{"compound": "Sc2GaAlN4", "space_group": "P4/mmm", "method": "GGA-PBEsol", "hole mass (harmonic mean over directions) [m_e]": 0.252, "shear modulus (Hill average) [GPa]": 159.0, "Young's modulus (Hill average) [GPa]": 383.6, "elastic constant C11 [GPa]": 461.4, "elastic constant C12 [GPa]": 66.84}
{"compound": "aluminium monoxycarbide (Al2CO)", "space_group": "P-4m2, #115", "method": "r2SCAN meta-GGA", "hole mass (harmonic mean over directions) [m_e]": 0.698}
{"compound": "BaSr2Lu4O9", "space_group": "R3", "method": "r²SCAN+D3(BJ)", "hole mass (harmonic mean over directions) [m_e]": 1.214, "highest zone-centre vibration of the computed cell [cm⁻¹]": 704.8, "energy of mixing from Ba3Lu4O9 and Sr3Lu4O9 in the R3 structure [meV/atom]": -13.01}
{"compound": "AsNbO4", "space_group": "I4_1/a, #88", "method": "r2SCAN meta-GGA", "hole mass (harmonic mean over directions) [m_e]": 0.997}
{"compound": "Ge2Bi2S5", "space_group": "P-3m1, #164", "method": "r²SCAN+rVV10", "hole mass (harmonic mean over directions) [m_e]": 0.371}
{"compound": "Al2PBi", "space_group": "I-42d, #122", "method": "v2-sregTM", "hole mass (harmonic mean over directions) [m_e]": 0.254}
{"compound": "AlScBeSe4", "space_group": "I-4, #82", "method": "r2SCAN meta-GGA", "remark": "doubtful", "hole mass (harmonic mean over directions) [m_e]": 3.298}
{"compound": "VNb5Hf2S12", "space_group": "P1, #1", "method": "GGA-PBEsol", "remark": "doubtful", "hole mass (harmonic mean over directions) [m_e]": 2.068}
{"compound": "CsRbHfCl6", "space_group": "F-43m", "method": "AM05", "remark": "doubtful", "hole mass (harmonic mean over directions) [m_e]": 1.858}
{"compound": "PBiO5", "space_group": "C2/c", "method": "TM", "hole mass (harmonic mean over directions) [m_e]": 2.163}
{"compound": "wurtz-stannite CdAg2SiS4", "method": "r2SCAN meta-GGA", "hole mass (harmonic mean over directions) [m_e]": 0.913}
{"compound": "SnSr6O8", "space_group": "Fm-3m, #225", "method": "GGA-PBEsol", "hole mass (harmonic mean over directions) [m_e]": 1.217, "shear modulus (Hill average) [GPa]": 54.49, "Young's modulus (Hill average) [GPa]": 136.4, "elastic constant C11 [GPa]": 174.0, "elastic constant C12 [GPa]": 50.14}